Simulation summary

Crystal, Case, Functional, Wiberg index of the scissile Si–C bond to the leaving group, IAO charge on the central Si atom [e], IAO charge on the leaving C [e]
"second transition state in the aqueous cleavage of the Si-C bond of SiH-CH2 at a corner of the cage Si4(CH2)6, whose other corners bear H (a cluster model of SiC) by acid hydrolysis with H3O⁺", "3 further explicit waters, etchant at 1 mol/L, dissociative path; at this point: Si-C breaks", ωB97M-V/SMD//B3LYP-D4, 0.23, 1.34, -0.91
"first intermediate in the aqueous cleavage of the Si-C bond of SiF3-CH2NH2 (a cluster model of a low-k film, as made or after a plasma) by HF2⁻", "3 further explicit waters, etchant at 1 mol/L, associative path; at this point: adduct", ωB97M-V/SMD//B3LYP-D4, 0.72, 1.97, -0.60